Computed values

Q: What does harmonic transition-state theory on RPBE//rev-vdW-DF2 give for Ta(HF)(NH)* dissociation into Ta(NH)* + HF* on the nitrogen-terminated (10-11) surface of ε-TaN (remark: freeing the products takes more than this barrier; a reactant or product has no intact minimum; further bonds break past the saddle)?
A: The lg(k_fwd/s⁻¹) at 200 °C is 12.7, the lg(k_fwd/s⁻¹) at 300 °C is 12.7 and the lg(k_fwd/s⁻¹) at 400 °C is 12.7.

Q: What does harmonic transition-state theory on optB88-vdW//rev-vdW-DF2 give for the reaction TiBr* + H* → Ti* + HBr* on Si/Ti-terminated C54-TiSi2(131) (axes a < b < c) (remark: the same calculation in rev-vdW-DF2 missed its lab check on barriers; no saddle, and the path may rise further)?
A: The 200 °C forward rate constant per site at unit coverages, log10(k/s⁻¹) is -11.0, the 300 °C forward rate constant per site at unit coverages, log10(k/s⁻¹) is -6.5 and the 400 °C forward rate constant per site at unit coverages, log10(k/s⁻¹) is -3.4.

Task: estimate the harmonic transition-state theory on optB88-vdW//rev-vdW-DF2 result for the Langmuir–Hinshelwood step cyclo[C(CHCH3)CH(O)CHCHCH](a) + O(a) → cyclo[C(CHCH2)CH(O)CHCHCH](a) + OH(a) over Rh(100) (remark: the same calculation in rev-vdW-DF2 missed its lab check on barriers).
Answer: 200 °C forward rate constant per site at unit coverages, log10(k/s⁻¹) 2.3, 300 °C forward rate constant per site at unit coverages, log10(k/s⁻¹) 4.0, 400 °C forward rate constant per site at unit coverages, log10(k/s⁻¹) 5.3 and log10 of the reverse reaction rate per site in s⁻¹ at unit coverages and 300 °C 1.6

Q: What does harmonic transition-state theory on optB88-vdW//rev-vdW-DF2 give for the splitting of adsorbed SiClF3 into adsorbed SiF3 and one chlorine adatom on the silicon-terminated (210) face of HfSi (axis lengths b < c < a) (remark: the same calculation in rev-vdW-DF2 missed its lab check on barriers)?
A: The lg(k_fwd/s⁻¹) at 200 °C is 10.2, the lg(k_fwd/s⁻¹) at 300 °C is 10.5, the lg(k_fwd/s⁻¹) at 400 °C is 10.8, the log10 of the reverse reaction rate per site in s⁻¹ at unit coverages and 300 °C is -2.3 and the log10 of the probability of reaction per surface impingement from the gas at 300 °C is -1.2.

Q: What does harmonic transition-state theory on rev-vdW-DF2 give for CH(a) → C(a) + H(a) over the Si/Ti-terminated Ti5Si3(0001) facet (remark: this method missed its lab check on barriers; the program warned about an electronic state)?
A: The lg(k_fwd/s⁻¹) at 200 °C is 4.7, the lg(k_fwd/s⁻¹) at 300 °C is 6.1 and the lg(k_fwd/s⁻¹) at 400 °C is 7.1.

Task: estimate the harmonic transition-state theory on rev-vdW-DF2 result for cleavage of TaCl5* into TaCl4* + Cl* on a TaSi2(10-12) slab terminated by Si and pre-covered by 3.9 N(CH3)2 per nm² (in-plane cell area 1.53 nm²) (remark: this method missed its lab check on clean surfaces' barriers; the layer rearranges into a higher form than its reference, and a lower one may exist; the barrier may be far too high, as the top wasn't joined to the reactant; no saddle, as the path falls straight to the products; may be too fast, as any rise to the separated fragments isn't counted).
Answer: lg(k_fwd/s⁻¹) at 200 °C -2.1, lg(k_fwd/s⁻¹) at 300 °C 0.2, lg(k_fwd/s⁻¹) at 400 °C 1.8 and log10 of the reactive uptake coefficient at 300 °C, excluding site blocking by the layer -11.1

Task: estimate the harmonic transition-state theory on RPBE//rev-vdW-DF2 result for the elementary step Pt(CH2CHCH2)2* → Pt(CH2CHCH2)(CH2CHCH)* + H* on the Si-precovered (15.8 per nm²) Si-terminated PtSi(011) surface, axes b < a < c (in-plane cell area 1.58 nm²) (remark: the surface itself rearranges; the layer rearranges into a higher form than its reference, and a lower one may exist; the search may have missed a lower arrangement of the layer; may be too fast, as any rise to the separated fragments isn't counted).
Answer: lg(k_fwd/s⁻¹) at 200 °C -2.3, lg(k_fwd/s⁻¹) at 300 °C 0.3, lg(k_fwd/s⁻¹) at 400 °C 2.2 and log10 of the probability of reaction per surface impingement from the gas at 300 °C -3.3

Q: What does harmonic transition-state theory on RPBE//rev-vdW-DF2 give for the splitting of adsorbed H2 into 2 hydrogen adatoms on the (211) surface of iridium precovered with 2.2 ethylcyclopentadienyl ligands per square nanometer (in-plane cell area 1.82 nm²) (remark: the saddle is mainly another motion than the bond's breaking)?
A: The lg(k_fwd/s⁻¹) at 200 °C is 8.8, the lg(k_fwd/s⁻¹) at 300 °C is 9.2, the lg(k_fwd/s⁻¹) at 400 °C is 9.5 and the log10 of the reverse reaction rate per site in s⁻¹ at unit coverages and 300 °C is 2.6.

Q: What does harmonic transition-state theory on rev-vdW-DF2 give for the reaction BH3* → BH2* + H* on Mo(110) precovered with 2.7 N(CH3)2 per nm² (1.12 nm² cell) (remark: this method missed its lab check on clean surfaces' barriers)?
A: The lg(k_fwd/s⁻¹) at 200 °C is 11.0, the lg(k_fwd/s⁻¹) at 300 °C is 11.4, the lg(k_fwd/s⁻¹) at 400 °C is 11.8 and the log10 of the reverse reaction rate per site in s⁻¹ at unit coverages and 300 °C is 8.0.

Q: What does harmonic transition-state theory on r2SCAN+rVV10//rev-vdW-DF2 give for the reaction Ni(tmeda)(CH3)Cl* + H* → Ni(tmeda)Cl* + CH4* on Al-terminated NiAl(100) (tmeda: tetramethylethylenediamine) (remark: the same calculation in rev-vdW-DF2 missed its lab check on barriers; a bond is so stretched that an adsorbate may be little more than its pieces)?
A: The 200 °C forward rate constant per site at unit coverages, log10(k/s⁻¹) is -1.4, the 300 °C forward rate constant per site at unit coverages, log10(k/s⁻¹) is 0.8 and the 400 °C forward rate constant per site at unit coverages, log10(k/s⁻¹) is 2.4.

Q: What does harmonic transition-state theory on rev-vdW-DF2 give for the reaction AlH3(N(CH3)3)* → AlH3* + N(CH3)3* on Al/Rh-terminated RhAl(110) precovered with 15.8 Al per nm² (1.01 nm² cell) (remark: this method missed its lab check on clean surfaces' barriers; the surface itself rearranges; an adsorbed state may be short-lived; the barrier may be too high, as the path starts above the reactants' lowest state; may be too fast, as any rise to the separated fragments isn't counted)?
A: The lg(k_fwd/s⁻¹) at 200 °C is 5.1, the lg(k_fwd/s⁻¹) at 300 °C is 6.5 and the lg(k_fwd/s⁻¹) at 400 °C is 7.5.

Q: What does harmonic transition-state theory on RPBE//rev-vdW-DF2 give for the Al(C2H5)2(dmap)* → Al(C2H5)2* + dmap* step on the Al-terminated (10-11) facet of Ni2Al3 (dmap: 1-dimethylamino-2-propoxide)?
A: The lg(k_fwd/s⁻¹) at 200 °C is 10.1, the lg(k_fwd/s⁻¹) at 300 °C is 10.7, the lg(k_fwd/s⁻¹) at 400 °C is 11.1, the log10 of the reverse reaction rate per site in s⁻¹ at unit coverages and 300 °C is 7.2 and the log10 of the probability of reaction per surface impingement from the gas at 300 °C is -5.7.

Q: What does harmonic transition-state theory on rev-vdW-DF2 give for the reaction Ru(dmpd)2* → Ru(dmpd)* + dmpd* on Ru(10-15) precovered with 5.9 CO per nm² (1.69 nm² cell, dmpd: 2,4-dimethylpentadienyl) (remark: this method missed its lab check on clean surfaces' barriers; a lower path may have been missed; DFT didn't follow the whole path; may be too fast, as any rise to the separated fragments isn't counted)?
A: The lg(k_fwd/s⁻¹) at 200 °C is 10.9, the lg(k_fwd/s⁻¹) at 300 °C is 11.3 and the lg(k_fwd/s⁻¹) at 400 °C is 11.6.

Task: estimate the harmonic transition-state theory on optB88-vdW//rev-vdW-DF2 result for the Cl-transfer step SiCl3OC(CH3)(CHC(CH3)(O))* → SiCl2OC(CH3)(CHC(CH3)(O))* + Cl* on the Sc/Si-terminated ScSi(010) surface (axes c < a < b) (remark: the same calculation in rev-vdW-DF2 missed its lab check on barriers; a lower, chelated state may have been missed; it probably has a faster way to split).
Answer: lg(k_fwd/s⁻¹) at 200 °C 12.7, lg(k_fwd/s⁻¹) at 300 °C 12.8 and lg(k_fwd/s⁻¹) at 400 °C 12.8

Task: estimate the harmonic transition-state theory on rev-vdW-DF2 result for the reaction Hf(NH2)Cp2Cl2* → Hf(NH2)Cp2Cl* + Cl* on Hf/N-terminated HfN(100) (remark: this method missed its lab check on barriers; an adsorbate's ring lies on the surface, and has nearly left its metal).
Answer: lg(k_fwd/s⁻¹) at 200 °C 7.5, lg(k_fwd/s⁻¹) at 300 °C 8.4 and lg(k_fwd/s⁻¹) at 400 °C 9.0

Task: estimate the harmonic transition-state theory on rev-vdW-DF2 result for CCCC(ads) → CCC(ads) + C(ads) on mixed-terminated (Al/Ru) RuAl(110) (remark: this method missed its lab check on barriers).
Answer: lg(k_fwd/s⁻¹) at 200 °C 0.2, lg(k_fwd/s⁻¹) at 300 °C 2.5, lg(k_fwd/s⁻¹) at 400 °C 4.1 and log10 of the reverse reaction rate per site in s⁻¹ at unit coverages and 300 °C 1.0

Task: estimate the harmonic transition-state theory on optB88-vdW//rev-vdW-DF2 result for Co(CH2CHCH2)(CO)3* → Co(CO)3* + CH2CHCH2* on H-precovered, Si-terminated CoSi2(111) (8.1 H/nm²) (in-plane cell area 1.49 nm²) (remark: the same calculation in rev-vdW-DF2 missed its lab check on clean surfaces' barriers; the layer has a lower arrangement that the search missed; a lower path may have been missed; may be too fast, as any rise to the separated fragments isn't counted).
Answer: lg(k_fwd/s⁻¹) at 200 °C 8.9, lg(k_fwd/s⁻¹) at 300 °C 9.8 and lg(k_fwd/s⁻¹) at 400 °C 10.5

Q: What does harmonic transition-state theory on rev-vdW-DF2 give for the reaction AlH2(Cp)* → AlH(Cp)* + H* on Al-terminated D023-ZrAl3(110) (remark: this method missed its lab check on barriers)?
A: The lg(k_fwd/s⁻¹) at 200 °C is 10.0, the lg(k_fwd/s⁻¹) at 300 °C is 10.7, the lg(k_fwd/s⁻¹) at 400 °C is 11.2, the log10 of the reverse reaction rate per site in s⁻¹ at unit coverages and 300 °C is 11.8 and the log10 of the probability of reaction per surface impingement from the gas at 300 °C is 0.0.

Task: estimate the harmonic transition-state theory on RPBE//rev-vdW-DF2 result for SiH2Cl2* dissociation to SiH2Cl* and Cl* on the Co/Si-terminated CoSi(100) surface with 13.7 preadsorbed Si atoms per nm² (in-plane cell area 1.17 nm²) (remark: the reactant is unbound in this method, so this means little).
Answer: lg(k_fwd/s⁻¹) at 200 °C 4.2, lg(k_fwd/s⁻¹) at 300 °C 5.6 and lg(k_fwd/s⁻¹) at 400 °C 6.5

Q: What does harmonic transition-state theory on rev-vdW-DF2 give for the reaction Al(hfac)Cl* → AlCl* + hfac* on Al/Cu-terminated θ-CuAl2(101) (hfac: hexafluoroacetylacetonate) (remark: this method missed its lab check on barriers; the saddle has no imaginary mode on a rigid slab)?
A: The lg(k_fwd/s⁻¹) at 200 °C is -1.7, the lg(k_fwd/s⁻¹) at 300 °C is 1.0 and the lg(k_fwd/s⁻¹) at 400 °C is 2.8.

Q: What does harmonic transition-state theory on r2SCAN+rVV10//rev-vdW-DF2 give for the decomposition of adsorbed Al(acac) to adsorbed Al and adsorbed acac on the (0001) surface of cobalt (acac: acetylacetonate) (remark: the same calculation in rev-vdW-DF2 missed its lab check on barriers; DFT didn't follow the whole path)?
A: The lg(k_fwd/s⁻¹) at 200 °C is -5.2, the lg(k_fwd/s⁻¹) at 300 °C is -2.4, the lg(k_fwd/s⁻¹) at 400 °C is -0.5 and the log10 of the reverse reaction rate per site in s⁻¹ at unit coverages and 300 °C is 11.0.

Q: What does harmonic transition-state theory on r2SCAN+rVV10//rev-vdW-DF2 give for the reaction Ni(tmeda)Cl2* + Si* → Ni(tmeda)Cl* + SiCl* on Ni/Si-terminated NiSi(010) (axes b < a < c) (tmeda: tetramethylethylenediamine) (remark: the same calculation in rev-vdW-DF2 missed its lab check on barriers; a lower minimum lies just before the saddle; only an estimate, as no saddle converged; further bonds break past the saddle)?
A: The 200 °C forward rate constant per site at unit coverages, log10(k/s⁻¹) is 12.2, the 300 °C forward rate constant per site at unit coverages, log10(k/s⁻¹) is 12.3 and the 400 °C forward rate constant per site at unit coverages, log10(k/s⁻¹) is 12.4.

Task: estimate the harmonic transition-state theory on optB88-vdW//rev-vdW-DF2 result for cleavage of the bond between Al and N(CH3)2 in CpAl(N(CH3)2)2* yielding CpAl(N(CH3)2)* + N(CH3)2* on the Al/Ir-terminated IrAl(110) slab (remark: the same calculation in rev-vdW-DF2 missed its lab check on barriers; an adsorbate's ring lies on the surface, and has nearly left its metal).
Answer: lg(k_fwd/s⁻¹) at 200 °C 1.5, lg(k_fwd/s⁻¹) at 300 °C 3.6, lg(k_fwd/s⁻¹) at 400 °C 5.1 and log10 of the reverse reaction rate per site in s⁻¹ at unit coverages and 300 °C 3.7

Task: estimate the harmonic transition-state theory on r2SCAN+rVV10//rev-vdW-DF2 result for the elementary step MoO2Br2* → MoOBr2* + O* on the Si termination of tetragonal MoSi2(112) at 19.4 nm⁻² Mo precoverage (in-plane cell area 1.24 nm²) (remark: the same calculation in rev-vdW-DF2 missed its lab check on clean surfaces' barriers; the surface itself rearranges; an adsorbed state may be short-lived; it may split as it lands; the barrier may be far too high, as the path may not begin at the reactant's lowest pose; may be too fast, as any rise to the separated fragments isn't counted).
Answer: lg(k_fwd/s⁻¹) at 200 °C -0.2, lg(k_fwd/s⁻¹) at 300 °C 2.1 and lg(k_fwd/s⁻¹) at 400 °C 3.8

Q: What does harmonic transition-state theory on optB88-vdW//rev-vdW-DF2 give for the step in which surface-bound cyclopentadienyl reacts with one O adatom to leave the CCHCHCHCH ring and OH bound to Pt(111) (remark: the same calculation in rev-vdW-DF2 missed its lab check on barriers)?
A: The 200 °C forward rate constant per site at unit coverages, log10(k/s⁻¹) is -3.3, the 300 °C forward rate constant per site at unit coverages, log10(k/s⁻¹) is -0.4, the 400 °C forward rate constant per site at unit coverages, log10(k/s⁻¹) is 1.7 and the log10 of the reverse reaction rate per site in s⁻¹ at unit coverages and 300 °C is 6.4.

Task: estimate the harmonic transition-state theory on r2SCAN+rVV10//rev-vdW-DF2 result for CH2C(CH2)NH* dissociating to CH2C(CH2)N* + H* on Al/Cu-terminated η2-CuAl(001) (b < c < a) (remark: the same calculation in rev-vdW-DF2 missed its lab check on barriers).
Answer: lg(k_fwd/s⁻¹) at 200 °C -4.0, lg(k_fwd/s⁻¹) at 300 °C -0.9, lg(k_fwd/s⁻¹) at 400 °C 1.2 and log10 of the reverse reaction rate per site in s⁻¹ at unit coverages and 300 °C 1.8

Task: estimate the harmonic transition-state theory on RPBE//rev-vdW-DF2 result for SiH3CH3* → SiH2CH3* + H* on Ru/Si-terminated CsCl-type RuSi(110) with 13.4 O/nm² preadsorbed (in-plane cell area 0.97 nm²) (remark: the surface itself rearranges; the layer rearranges into a lower form than its reference; it may split as it lands; the layer has a lower arrangement that the search missed; counts from the reactant's rearranged layer; the top may be too high, as its layer is in a higher form than the reactant's; may include a further rebuilding of the surface; the barrier may be too low, as DFT didn't follow the whole path; the reactant is unbound in this method, so this means little).
Answer: lg(k_fwd/s⁻¹) at 200 °C -10.0, lg(k_fwd/s⁻¹) at 300 °C -6.4 and lg(k_fwd/s⁻¹) at 400 °C -3.9

Q: What does harmonic transition-state theory on RPBE//rev-vdW-DF2 give for the reaction Mo((CH3)3CNH)((CH3)3CN)(NH)* → Mo((CH3)3CNH)((CH3)3CN)N* + H* on Mo/N-terminated β-Mo2N(001)?
A: The lg(k_fwd/s⁻¹) at 200 °C is 4.9, the lg(k_fwd/s⁻¹) at 300 °C is 6.3, the lg(k_fwd/s⁻¹) at 400 °C is 7.4 and the log10 of the reverse reaction rate per site in s⁻¹ at unit coverages and 300 °C is 4.5.

Q: What does harmonic transition-state theory on optB88-vdW//rev-vdW-DF2 give for the dissociation of adsorbed Al(CH3)3 into adsorbed Al(CH3)2 and CH3 on the Al/Co-terminated CoAl(110) surface bearing 6.6 CO per nm² (in-plane cell area 0.91 nm²) (remark: the same calculation in rev-vdW-DF2 missed its lab check on clean surfaces' barriers; an adsorbed state may be short-lived; the layer rearranges into a higher form than its reference, and a lower one may exist; no saddle, as the path falls straight to the products; DFT didn't follow the whole path)?
A: The lg(k_fwd/s⁻¹) at 200 °C is 10.0, the lg(k_fwd/s⁻¹) at 300 °C is 10.2 and the lg(k_fwd/s⁻¹) at 400 °C is 10.3.

Q: What does harmonic transition-state theory on optB88-vdW//rev-vdW-DF2 give for the reaction SiBrCl2* → SiCl2* + Br* on Si-terminated ZrSi2(021) (axes c < a < b) (remark: the same calculation in rev-vdW-DF2 missed its lab check on barriers)?
A: The lg(k_fwd/s⁻¹) at 200 °C is 8.9, the lg(k_fwd/s⁻¹) at 300 °C is 9.6, the lg(k_fwd/s⁻¹) at 400 °C is 10.0 and the log10 of the reverse reaction rate per site in s⁻¹ at unit coverages and 300 °C is 3.5.

Q: What does harmonic transition-state theory on r2SCAN+rVV10//rev-vdW-DF2 give for the reaction Sc(Me-amd)3* → Sc(Me-amd)2* + Me-amd* on Al/Sc-terminated Al3Sc(111) precovered with 3.4 C2H5 per nm² (2.03 nm² cell, Me-amd: N,N'-dimethylacetamidinate) (remark: the same calculation in rev-vdW-DF2 missed its lab check on clean surfaces' barriers; the saddle has no imaginary mode on a rigid slab; may be too fast, as any rise to the separated fragments isn't counted)?
A: The lg(k_fwd/s⁻¹) at 200 °C is 5.7, the lg(k_fwd/s⁻¹) at 300 °C is 6.7, the lg(k_fwd/s⁻¹) at 400 °C is 7.3 and the log10 of the reactive uptake coefficient at 300 °C, excluding site blocking by the layer is -4.8.

Task: estimate the harmonic transition-state theory on optB88-vdW//rev-vdW-DF2 result for the elementary step SiH2Cl2(ads) → SiHCl2(ads) + H(ads) on Ni-terminated δ-Ni2Si(100) (cell axes b < a < c) at Ni precoverage of 22.9 nm⁻² (in-plane cell area 1.05 nm²) (remark: the same calculation in rev-vdW-DF2 missed its lab check on clean surfaces' barriers; an adsorbed state may be short-lived; it may split as it lands; the saddle is mainly another motion than the bond's breaking).
Answer: lg(k_fwd/s⁻¹) at 200 °C 12.0, lg(k_fwd/s⁻¹) at 300 °C 12.1 and lg(k_fwd/s⁻¹) at 400 °C 12.1